{"compound": "Pt(111) with a surface layer of Pt3Sn (T = 110 °C, strain = −2%)", "method": "VASP (RPBE)", "mean d-band energy [eV]": -2.14, "minimum exchange energy with the second layer [eV]": 0.38, "metal–CO stretching frequency for on-top CO [1/cm]": 487, "desorption temperature [K]": 339, "CO surface coverage [ML]": 0.25}
{"compound": "Cu(111)-supported Cu3Sn at a temperature of 100 °C", "method": "Our DFT code (PBE)", "mean d-band energy [eV]": -2.93, "minimum exchange energy with the second layer [eV]": 1.39, "ΔE_ads(CO) [eV]": -0.102, "wavenumber of the C–O stretching vibration of CO adsorbed atop [1/cm]": 2052, "CO surface coverage [ML]": 0.00}
{"compound": "Au/Pt(111) at +1% strain", "method": "Our DFT code (PBE)", "mean d-band energy [eV]": -3.35, "minimum exchange energy with the second layer [eV]": 0.17, "overpotential for the oxygen reduction reaction [V]": 0.734, "dissolution potential U_diss [V]": 1.59}
{"compound": "Au/Ir(111) (ε = +1%)", "method": "VASP (RPBE)", "mean d-band energy [eV]": -3.40, "minimum exchange energy with the second layer [eV]": 1.46, "ΔE(OH) − ΔE_scaling(OH) [eV]": 0.12, "overpotential for the oxygen reduction reaction [V]": 0.777}
{"compound": "iridium (111) facet at a temperature of 200 °C and a strain of +2%", "method": "VASP (RPBE)", "mean d-band energy [eV]": -2.03, "minimum exchange energy with the second layer [eV]": 0.00, "ΔE_ads(CO) [eV]": -1.66, "metal–CO stretching frequency for on-top CO [1/cm]": 511, "wavenumber of the C–O stretching vibration of CO adsorbed atop [1/cm]": 2055}
{"compound": "bimetallic Pt/Ir(111) surface subjected to +1.8% strain at a temperature of 110 °C", "method": "VASP (RPBE)", "mean d-band energy [eV]": -2.30, "minimum exchange energy with the second layer [eV]": 0.49, "metal–CO stretching frequency for on-top CO [1/cm]": 484, "desorption temperature [K]": 325, "CO surface coverage [ML]": 0.25}
{"compound": "platinum on rhenium on rhodium (111) at a temperature of 200 °C", "method": "VASP (RPBE)", "mean d-band energy [eV]": -2.88, "minimum exchange energy with the second layer [eV]": 0.36, "wavenumber of the C–O stretching vibration of CO adsorbed atop [1/cm]": 2068, "desorption temperature [K]": 333}
{"compound": "Pd/Ir(111)", "method": "VASP (RPBE)", "mean d-band energy [eV]": -2.02, "minimum exchange energy with the second layer [eV]": 0.57, "ΔE(OH) − ΔE_scaling(OH) [eV]": 0.05, "overpotential for the oxygen reduction reaction [V]": 0.709, "hydrogen evolution reaction (HER) overpotential [V]": 0.01}